compound	space group	case	functional	result
monoclinic ordered Al0.125In0.375Ga0.5As0.75Sb0.25	Pm	-	r2SCAN	mass density 5.277 g/cm³; average distance from each atom to its closest neighbor 2.534 angstrom; lattice parameter a 7.291 angstrom; b 4.210 angstrom; c-axis lattice parameter 13.98 angstrom; β angle of the conventional unit cell 100.0 deg
PtPd6Cu	P4/mmm	-	r2SCAN	mass density 12.74 g/cm³; average distance from each atom to its closest neighbor 2.717 angstrom; lattice parameter a 3.876 angstrom; c-axis lattice parameter 7.786 angstrom; ⟨dNN⟩ (Cu site, 12-fold coordination) 2.720 angstrom
monoclinic Cd4CuAg	C2/m	-	r2SCAN	mass density 9.318 g/cm³; average distance from each atom to its closest neighbor 2.766 angstrom; lattice parameter a 10.57 angstrom; b 3.247 angstrom; c-axis lattice parameter 6.818 angstrom; β angle of the conventional unit cell 109.0 deg
Ba2Na2Te2Se	C2/m	-	HSE06	mass density 4.103 g/cm³; average distance from each atom to its closest neighbor 3.009 angstrom; lattice parameter a 16.17 angstrom; b 4.941 angstrom; c-axis lattice parameter 7.111 angstrom; β angle of the conventional unit cell 111.1 deg
monoclinic Al3P2As	C2/m	ordered C2/m structure	r2SCAN	mass density 3.605 g/cm³; average distance from each atom to its closest neighbor 2.523 angstrom; lattice parameter a 6.245 angstrom; b 10.81 angstrom; c-axis lattice parameter 6.306 angstrom; β angle of the conventional unit cell 109.6 deg
NbCoAl5	P4/mmm	-	r2SCAN	mass density 4.492 g/cm³; average distance from each atom to its closest neighbor 2.515 angstrom; lattice parameter a 4.030 angstrom; c-axis lattice parameter 6.526 angstrom; ⟨dNN⟩ (Nb site, 12-fold coordination) 2.829 angstrom
InAl3BP5	Cm	-	HSE06	mass density 3.109 g/cm³; average distance from each atom to its closest neighbor 2.234 angstrom; lattice parameter a 12.50 angstrom; b 3.762 angstrom; c-axis lattice parameter 9.326 angstrom; β angle of the conventional unit cell 118.3 deg
tetragonal Ti3NP	I4/mcm	-	r2SCAN	mass density 4.799 g/cm³; average distance from each atom to its closest neighbor 2.162 angstrom; lattice parameter a 5.466 angstrom; c-axis lattice parameter 8.735 angstrom; ⟨dNN⟩ (Ti site, 2-fold coordination) 2.074 angstrom